Simulation summary

hexagonal In2O3 (P63/mmc, hexagonal); r2SCAN; average partial charge on indium by Bader partitioning 1.94 e; average partial charge on oxygen by Bader partitioning -1.30 e
Ba4ZnAl3 (Pmm2); r2SCAN; average partial charge on barium by Bader partitioning 1.03 e; average partial charge on zinc by Bader partitioning -1.49 e; average partial charge on aluminum by Bader partitioning -0.88 e
orthorhombic YCu5S4 (Immm, orthorhombic); r2SCAN; average partial charge on yttrium by Bader partitioning 1.93 e; average partial charge on copper by Bader partitioning 0.49 e; average partial charge on sulfur by Bader partitioning -1.09 e
Cr2VO5 (I41/amd); r2SCAN+U; average partial charge on chromium by Bader partitioning 1.88 e; average partial charge on vanadium by Bader partitioning 2.16 e; average partial charge on oxygen by Bader partitioning -1.18 e
monoclinic NiSn(PO4)2 (P21/m, monoclinic); r2SCAN+U; average partial charge on nickel by Bader partitioning 1.45 e; average partial charge on tin by Bader partitioning 2.70 e; average partial charge on phosphorus by Bader partitioning 3.87 e; average partial charge on oxygen by Bader partitioning -1.49 e
orthorhombic Ca4GaSi3 (Pmm2, orthorhombic); r2SCAN; average partial charge on calcium by Bader partitioning 1.35 e; average partial charge on gallium by Bader partitioning -1.19 e; average partial charge on silicon by Bader partitioning -1.40 e
rhombohedral CsErS2 (R-3m, rhombohedral); r2SCAN+rVV10; average partial charge on cesium by Bader partitioning 0.78 e; average partial charge on erbium by Bader partitioning 1.98 e; average partial charge on sulfur by Bader partitioning -1.38 e
CaPuBr6 (R-3); r2SCAN+U; average partial charge on calcium by Bader partitioning 1.59 e; average partial charge on plutonium by Bader partitioning 2.13 e; average partial charge on bromine by Bader partitioning -0.62 e
monoclinic TaW4Mo (P21/m, monoclinic); r2SCAN; average partial charge on tantalum by Bader partitioning 0.75 e; average partial charge on tungsten by Bader partitioning -0.14 e; average partial charge on molybdenum by Bader partitioning -0.17 e
InSbSe4 (P2/m); r2SCAN+rVV10; average partial charge on indium by Bader partitioning 1.22 e; average partial charge on antimony by Bader partitioning 1.24 e; average partial charge on selenium by Bader partitioning -0.61 e
Fr2TlGaCl6 (Fm-3m); r2SCAN+rVV10; average partial charge on francium by Bader partitioning 0.89 e; average partial charge on thallium by Bader partitioning 0.76 e; average partial charge on gallium by Bader partitioning 1.68 e; average partial charge on chlorine by Bader partitioning -0.71 e
monoclinic Pd8Cu2Al (C2/m, monoclinic); r2SCAN; average partial charge on palladium by Bader partitioning -0.30 e; average partial charge on copper by Bader partitioning 0.26 e; average partial charge on aluminum by Bader partitioning 1.85 e
La6RuIr (R-3); r2SCAN; average partial charge on lanthanum by Bader partitioning 0.74 e; average partial charge on ruthenium by Bader partitioning -2.14 e; average partial charge on iridium by Bader partitioning -2.29 e
K5AtCl4 (R-3m); r2SCAN+rVV10; average partial charge on potassium by Bader partitioning 0.84 e; average partial charge on astatine by Bader partitioning -0.79 e; average partial charge on chlorine by Bader partitioning -0.85 e
Ag8Zn2In (C2/m); r2SCAN; average partial charge on silver by Bader partitioning -0.13 e; average partial charge on zinc by Bader partitioning 0.30 e; average partial charge on indium by Bader partitioning 0.45 e
cubic Cu6CrO8 (Pm-3, cubic); r2SCAN+U; average partial charge on copper by Bader partitioning 1.10 e; average partial charge on chromium by Bader partitioning 1.99 e; average partial charge on oxygen by Bader partitioning -1.07 e
monoclinic La6Bi3SbSe2 (C2/m, monoclinic); r2SCAN+rVV10; average partial charge on lanthanum by Bader partitioning 1.56 e; average partial charge on bismuth by Bader partitioning -1.59 e; average partial charge on antimony by Bader partitioning -1.70 e; average partial charge on selenium by Bader partitioning -1.45 e
Pb2PtO6 (Pnnm); r2SCAN; average partial charge on lead by Bader partitioning 2.11 e; average partial charge on platinum by Bader partitioning 1.73 e; average partial charge on oxygen by Bader partitioning -0.99 e
monoclinic Cr3Ga4 (C2/m, monoclinic); r2SCAN; average partial charge on chromium by Bader partitioning 0.41 e; average partial charge on gallium by Bader partitioning -0.31 e
tetragonal ZrP2 (P4/nmm, tetragonal); r2SCAN; average partial charge on zirconium by Bader partitioning 1.80 e; average partial charge on phosphorus by Bader partitioning -0.90 e
hexagonal Hf2SnP (P63/mmc, hexagonal); r2SCAN; average partial charge on hafnium by Bader partitioning 1.53 e; average partial charge on tin by Bader partitioning -1.08 e; average partial charge on phosphorus by Bader partitioning -1.97 e
Sr2PdPt3Bi4 (P-4m2); r2SCAN+rVV10; average partial charge on strontium by Bader partitioning 1.45 e; average partial charge on palladium by Bader partitioning -0.57 e; average partial charge on platinum by Bader partitioning -1.09 e; average partial charge on bismuth by Bader partitioning 0.24 e
Cs3LaPu2S6 (C2/m); r2SCAN+rVV10; average partial charge on cesium by Bader partitioning 0.78 e; average partial charge on lanthanum by Bader partitioning 1.92 e; average partial charge on plutonium by Bader partitioning 1.84 e; average partial charge on sulfur by Bader partitioning -1.32 e
Sc2ZrCu4Si4 (Immm); r2SCAN; average partial charge on scandium by Bader partitioning 1.56 e; average partial charge on zirconium by Bader partitioning 1.54 e; average partial charge on copper by Bader partitioning -0.39 e; average partial charge on silicon by Bader partitioning -0.77 e